| compound | case | functional | remark | result |
|---|---|---|---|---|
| gas-phase reaction Hf(NMe2)(OiPr)3 → Hf(OiPr)3 + NMe2 | - | ωB97M(2)//PBE0-D3(BJ) | not checked against measurements | bond dissociation enthalpy at 298 K 381.4 kJ/mol |
| transition state of the gas-phase abstraction Ru(PhEt)(chd) + H → Ru(cyclo[C(CH2CH2)CHCHCHCHCH])(chd) + H2 | doublet path; PhEt: ethylbenzene, chd: 1,3-cyclohexadiene | ωB97X-D3(BJ) | - | magnitude of the imaginary frequency 1343 cm-1; total Hirshfeld charge on the first reactant's atoms 0.03 e; net spin population on the first reactant's atoms 0.61 |
| gas-phase ligand exchange between SiH2Cl2 and Al(CH3)3 to form SiH2ClCH3 and Al(CH3)2Cl | - | ωB97X-D3(BJ) | - | Si-Cl distance (reacting bond in the first reactant) 2.04 Å; Si-Cl Mayer bond order (reacting bond in the first reactant) 1.18; Hirshfeld charge on the Si in the first reactant 0.35 e; Al-C distance (reacting bond in the second reactant) 1.96 Å; Al-C Mayer bond order (reacting bond in the second reactant) 1.05; Hirshfeld charge on the Al in the second reactant 0.59 e |
| Al-terminated Al3Ta(110) slab with one Ag atom substituted for Al in its uppermost atomic plane | - | BEEF-vdW on rescaled rev-vdW-DF2 geometries | the same calculation in rev-vdW-DF2 missed its lab check on pure metals | substitution energy (Ag taken from solid Ag, Al returned to solid Al) 0.52 eV; segregation energy (from the like site 5.3 Å deep, negative if this site is favored) -0.65 eV |